c-indium oxide, $\mathrm{Zr_{In}}$-$\mathrm{Mg_{In}}$, +1 charge state, spin-1/2, at In sites with 6 and 6 O neighbors at average distances of 2.18 and 2.19 Å respectively, near-C1 symmetry by r²SCAN on HSE06 geometries => net spin on all the In atoms -0.03 electrons, net spin on all the Mg atoms -0.01 electrons, net spin on all the O atoms 1.03 electrons, net spin on all the Zr atoms 0.00 electrons